Calculated properties

At the PBEsol ΔSCF on r2SCAN+rVV10 geometries level, a surface Hf atom (bonded to 3 O and 4 F, and to N of the adsorbate; 2.7 Å below the adsorbate-free surface's top heavy atom) beside intact adsorbed aniline on amorphous HfO2 with 6.7 F per nm² (coverage 0.84 per nm²) (remark: its lab check passed, but had no case like this; one small patch, and a learned potential made the glass; the surface is metastable, as it has a lower form; its calibration, in a metal, may not carry over; less sure for a transition metal in a compound) shows a core-level Hf 4f7/2 binding energy (from the vacuum level of the adsorbate-free surface, calibrated to one measured line) of 22.26 eV.